Simulation summary

r2SCAN+SOC run on Sc5Te3 (#162), In_Sc center (5-fold site), sublattice concentration 1/30 (remark: doubtful: it includes the strain energy of another functional's geometry) finished: energy of substitution = 0.86 eV
PBEsol run on Bi2OS2 (#36), Sb_Bi center (3-fold site), sublattice concentration 1/12 finished: energy of substitution = 0.22 eV
HSE06 run on La3Ru2Sn7 (#10), Pb_Sn center (site 3 of 4), sublattice concentration 1/14 finished: energy of substitution = 0.56 eV
PBEsol run on Rh3Co13 (#187), Cu_Rh center (site 1 of 2), sublattice concentration 1/9 finished: energy of substitution = 0.21 eV
PET-OMat-S (machine-learned potential) run on PtSi2 (Fm-3m), Zn substituting for Pt, 1 in 16 finished: energy of substitution = 2.74 eV
r2SCAN+D3(BJ)-ATM+SOC run on BeCdGe2P4 (I-4), Ag substituting for Cd, 1 in 5 finished: energy of substitution = 1.26 eV
r²SCAN run on ordered AlP0.5Sb0.5 (#122), Sn_Sb center, sublattice concentration 1/16 finished: energy of substitution = 1.70 eV
HSE06 run on Ba2Ag4Sn3Bi (#115), In_Sn center (4-fold site), sublattice concentration 1/12 finished: energy of substitution = -0.03 eV
HSE06 run on Sc2Pt2Ga (#71), Si_Ga center, sublattice concentration 1/6 finished: energy of substitution = 0.11 eV
r2SCAN+rVV10 run on ordered PbSe0.25Te0.75 (#2), Al_Pb center (next to 1 Se and 5 Te), sublattice concentration 1/16 finished: energy of substitution = 0.97 eV
LDA run on Ga2B5N6As (#8), Cd_Ga center (3-fold site), sublattice concentration 1/6 (remark: doubtful: it includes the strain energy of another functional's geometry) finished: energy of substitution = 2.66 eV
r²SCAN run on Cr3Si-type Mo3Pt, Ag_Pt center, sublattice concentration 1/8 finished: energy of substitution = 2.04 eV
r2SCAN+SOC run on ordered Mg1.5Zn0.5Au (#123), Hg_Au center, sublattice concentration 1/16 (remark: doubtful: it includes the strain energy of another functional's geometry) finished: energy of substitution = 0.76 eV
PET-OMAD-S (machine-learned potential) run on NaO4I (#15), Ca_Na center, sublattice concentration 1/4 finished: energy of substitution = -3.85 eV
optB88-vdW run on Mn2Al (#139), Co_Mn center, sublattice concentration 1/18 (remark: doubtful: it includes the strain energy of another functional's geometry) finished: energy of substitution = 0.23 eV
PET-OMat-S (machine-learned potential) run on A15 Ta3Au (#223), Cu_Au center, sublattice concentration 1/8 finished: energy of substitution = 0.62 eV